- reaction Ir(MeCp)(chd)* → Ir(MeCp)* + chd* on Ir(111) precovered with 5.6 CO per nm², 1.61 nm² cell, chd: 1,3-cyclohexadiene: rev-vdW-DF2 (remark: this method missed its lab check on clean surfaces' barriers; any barrier to entering the layer is left out; DFT didn't follow the whole path) transition-state energy relative to the gas-phase reactant -0.20 eV